Within AM05, LiAg3O2 [#72] is found to have a calculated widest band gap in the vicinity of the Fermi level of 0.787 eV and a calculated HOMO-LUMO gap of 0.787 eV. An atomically thin sheet of arsenic selenide was studied in HSEsol, where its ionisation energy equals 6.11 eV. The (10-10) surface plane of wurtzite aluminum nitride [#186] (d_slab = 16.2 Å) was studied in DFT (PBEsol), where its mean distance to the closest neighbouring atom equals 1.857 Å, its vertical distance between the film's topmost and bottommost nuclei equals 14.30 Å and its min. internuclear distance equals 1.770 Å. Within PBE+D3(BJ), a substitutional indium impurity at the cadmium site in a sheet of cadmium(II) chloride (25% In-doped) (remark: doubtful: the moment doesn't fit the electron count, so bands are partly filled on this k-mesh) is found to have a net spin magnetic moment per cell of 0.875 Bohr magnetons and a largest atomic spin magnetic moment of 0.275 Bohr magnetons. Within SevenNet-l3i5 (machine-learned potential), the (100) surface of IrCoSi2 [P21] (9.2 Å film) is found to have an E_surf of 1.65 J m-2. Within DFT (PBEsol), HfZr3Pt4Ge4 [P-43m] is found to have a D_calc of 11.01 g/cm3, a mean distance to the closest neighbouring atom of 2.649 Å, an a of 6.124 Å, a mean bond length at the Zr site for 4-fold coordination of 2.655 Å and a mean bond length at the Hf site for 4-fold coordination of 2.643 Å. A (001)-oriented slab of FeMoSi2 (around 9 Å in thickness, indices relative to the ordered structure's axes) was studied in DFT (PBEsol), where its net magnetic moment μ equals 0.34 Bohr magnetons per atom. Within DFT (PBE), ordered Si0.75Ge0.25O2 [#5] is found to have a mean bond length at the Si site for 4-fold coordination of 1.628 Å and a mean bond length at the Ge site for 4-fold coordination of 1.754 Å. The neutral cadmium vacancy (next to 1 S and 3 Te) in Cd2HgS2Te [#156] (periodic cell with 24 atoms) was studied in WC, where its calculated HOMO-LUMO gap equals 0.000 eV. Within PET-MAD-S 1.6 (machine-learned potential), the (11-20) surface plane of CdSnPBi [#160] (d_slab = 8.9 Å) is found to have an E_surf of 0.48 J m-2. Within r2SCAN+D3(BJ)-ATM, the (11-20) surface plane of elemental mercury [#194] (d_slab = 21.1 Å) is found to have a work function Φ of 4.67 eV. Experiment gives Hg (solid, R-3m) a work function of 4.49 eV. A neutral Ni-on-Ti antisite (site 2 of 2) in Ti2Ni2AlSb [R3m] (24-atom cell) was studied in DFT (PBEsol) (remark: doubtful: the moment doesn't fit the electron count, so bands are partly filled on this k-mesh), where its net spin magnetic moment per cell equals 1.753 Bohr magnetons and its largest atomic spin magnetic moment equals 0.520 Bohr magnetons. Within PET-OMAD-S (machine-learned potential), Pt2In3Sn [#160] is found to have a C44 of 26.53 GPa. Within r2SCAN+rVV10, the (11-20) surface plane of PtAs [#194] (d_slab = 7.8 Å) is found to have a calculated band-gap energy of 0.00 eV. Within r2SCAN meta-GGA, In2Al2GaAs4Sb [#8] is found to have a direction-averaged hole mass mh (harmonic mean) of 0.142 m_e and a ΔE_mix vs. Cm In2Ga3As4Sb and Cm In2Al3As4Sb of 8.990 meV/atom. Within DFT (PBE), the (100) surface plane of CoNiGeSi [#4] (d_slab = 9.2 Å) is found to have an E_surf of 1.12 J m-2. A substitutional antimony impurity at the germanium site (site 2 of 2) in HfZrGe2O8 [#5] (substitution level 1/4) was studied in r2SCAN meta-GGA, where its a equals 7.043 Å, its b lattice parameter equals 10.54 Å, its lattice constant c equals 4.974 Å, its ⟨dNN⟩ (dopant site, 4-fold coordination) equals 1.999 Å and its per-atom volume change ΔV/V0 equals 3.797 %. Within rev-vdW-DF2, a substitutional technetium impurity at the rhenium site in rhenium nitride tetrachloride [#79] (substitution level 1/4) (remark: doubtful) is found to have a ⟨dNN⟩ at the dopant site of 1.644 Å. Within DFT (PBE), the (010) surface plane of ordered NiGe0.5Si0.5 [#11] (d_slab = 6.9 Å) is found to have an E_surf of 1.59 J m-2. An atomically thin sheet of ordered SnS0.5Se1.5 [#6] (2L) was studied in PBEsol+D3(BJ) (remark: doubtful), where its ionisation energy equals 6.09 eV. InGaPAs [#25] was studied in WC, where its calculated band-gap energy equals 0.22 eV. Within r2SCAN meta-GGA, the (11-20) surface plane of NiTeSe [#156] (d_slab = 3.7 Å) is found to have an ionisation energy of 4.44 eV. Within revTPSS, the neutral iridium vacancy in WRuIr2O8 [#65] (periodic cell with 24 atoms) is found to have a DOS within ~0.4 eV of EF of 0.382 states/eV per atom. The (10-10) surface plane of wurtzite cadmium telluride [#186] (d_slab = 8.1 Å) was studied in r2SCAN meta-GGA, where its ionisation energy equals 5.56 eV. In experiments on CdTe (F-43m), the ionisation energy is 5.8 eV. Within SCAN, AlB2-type TaB2 [P6/mmm] is found to have a DOS within ~0.4 eV of EF of 0.313 states/eV per atom. An atomically thin sheet of aluminium chloride [#12] (5L) was studied in PBE+D3(BJ), where its ionisation energy equals 7.75 eV. The (001) surface of B33 ZrNi [Cmcm] (10.2 Å film) was studied in DFT (PBE), where its mean distance to the closest neighbouring atom equals 2.592 Å, its vertical distance between the film's topmost and bottommost nuclei equals 7.994 Å and its min. internuclear distance equals 2.565 Å. A (100) film of BaIn4 (about 7 Å thick, with Mg for the outermost In) was studied in DFT (PBE) (remark: doubtful), where its DOS within ~0.2 eV of EF equals 0.770 states/eV per atom. Cu substituting for Pd in PtPdSi [I-4m2] (1 in 8) was studied in PET-OMat-S (machine-learned potential), where its ΔE_sub equals 1.04 eV. Within PET-OMat-S+D3(BJ) (machine-learned potential), YSc3InN5 [#107] is found to have a C44 of 127.3 GPa. Within DFT (PBEsol), copper [#225] is found to have a DOS within ~0.4 eV of EF of 0.283 states/eV per atom. Within LAK, the (110) surface of rock-salt LiCl [Fm-3m] (3.6 Å film) is found to have a conduction band minimum below the vacuum level of 1.59 eV.